Simulation summary

compound  space group  case  functional  remark  surface energy γ [J m⁻²]
Mn2CoZn  F-43m  (110) surface, 8.0 Å film  HSE06  doubtful: it includes the strain energy of another functional's geometry  0.65
Mg4HfAg5  P4/mmm  (101) surface, 12.5 Å film  r²SCAN  -  1.25
orthorhombic YSO(110) slab  Cmce, orthorhombic  slab thickness = 10.2 Å  HSE06  -  1.07
orthorhombic WSi2C3(100) slab  Imm2, orthorhombic  slab thickness = 7.6 Å  PET-OMat-S (machine-learned potential)  -  1.86
Pd2AgZn6  P-62m  (10-10) surface, 19.2 Å film  r²SCAN+SOC  doubtful: it includes the strain energy of another functional's geometry  1.24
cubic TiTaW2(110) slab  F-43m, cubic  slab thickness = 11.2 Å  EAM (force field)  -  2.08
tetragonal Hf5Zn(110) slab  P4/mmm, tetragonal  slab thickness = 6.7 Å  r²SCAN+D3(BJ)  -  2.06
monoclinic Y2SnTe4(001) slab  C2/m, monoclinic  slab thickness = 6.8 Å  HSE06  doubtful: it includes the strain energy of another functional's geometry  0.97